At the RPBE at r²SCAN's lattice level, the nitrogen–vacancy complex (N_{O}–V_{O}) in hexagonal lanthanum oxide (charge -1, at a 4-fold site of O and a 6-fold site of O, Cs symmetry) shows an average N–La bond length over 4 bonds to the defect N of 2.346 Å.